First-principles data

| Formula | Space group | Functional | Hyperbolic window width ΔE [eV] | CIE 1976 a,b chroma | Perceptual lightness L* | CIE a* | Yellowness (b*) | Minimum plasma energy over polarizations [eV] |
|---|---|---|---|---|---|---|---|---|
| PtTe | P63/mmc | r²SCAN+rVV10 | 0.00 | 14 | 87 | -8 | 12 | 6.33 |
| Li3Pt2Bi2 | Pmn21 | r²SCAN+rVV10 | 0.00 | 33 | 75 | 13 | 30 | 4.31 |
| ordered K0.5Na0.5Sn2 | F-43m | r2SCAN | 0.00 | 8 | 95 | -1 | 8 | 8.05 |
| Li2TlBi2 | I4mm | r²SCAN+rVV10 | 0.68 | 5 | 88 | -1 | 5 | 1.87 |
| Tl2PbZr2S4 | P-3m1 | r²SCAN+rVV10 | 0.00 | 12 | 66 | 10 | -8 | 2.97 |
| CaRu2Ge2 | I4/mmm | r2SCAN | 0.00 | 4 | 72 | 1 | 4 | 2.21 |
| NiZnGe | F-43m | r2SCAN | 0.00 | 8 | 74 | 7 | 2 | 8.15 |
| L12 ScIr3 | - | r2SCAN | 0.00 | 14 | 86 | -7 | 12 | 6.47 |
| LuTe2 | P4/nmm | r²SCAN+rVV10 | 1.27 | 12 | 59 | 7 | -11 | 0.29 |
| YIr3B | Pm-3m | r2SCAN | 0.00 | 7 | 74 | -3 | -6 | 4.04 |
| Pd6HgTe2 | I4mm | r2SCAN | 0.00 | 3 | 82 | 2 | 1 | 2.18 |
| SrPb3 | Pm-3m | r2SCAN | 0.00 | 1 | 92 | 1 | 1 | 4.32 |
| ScRh3Ir2 | P-3m1 | r2SCAN | 0.00 | 8 | 88 | -2 | 8 | 4.73 |
| BaIn2Ga2 | I4/mmm | r2SCAN | 0.00 | 5 | 82 | -1 | -5 | 2.81 |
| Sr2CaGa6 | P6/mmm | r2SCAN | 0.00 | 16 | 74 | 7 | 14 | 2.86 |
| ScZrTi2Ni2 | Pmc21 | r2SCAN | 0.00 | 2 | 76 | 2 | 2 | 1.46 |
| Pd2Al | Pnma | r2SCAN | 0.00 | 9 | 82 | 0.00 | 9 | 3.90 |
| YRu2OsB2 | Cmmm | r2SCAN | 0.00 | 11 | 73 | 11 | 2 | 3.77 |
| NiPo2 | P-3m1 | r²SCAN+rVV10 | 0.00 | 11 | 86 | -1 | 11 | 4.83 |
| Li2Pt3Cd7 | P-3m1 | r2SCAN | 0.00 | 23 | 86 | 8 | 22 | 6.85 |
| Li2PtSi | P63/mmc | r2SCAN | 1.37 | 3 | 82 | -3 | -1 | 4.14 |
| LiTiPt2 | Fm-3m | r2SCAN | 0.00 | 4 | 75 | 1 | -4 | 6.53 |
| NiAl3Ge | R-3m | r2SCAN | 0.00 | 21 | 89 | -3 | 21 | 7.42 |
| Li2NiSn | F-43m | r2SCAN | 0.00 | 13 | 73 | 12 | 3 | 6.57 |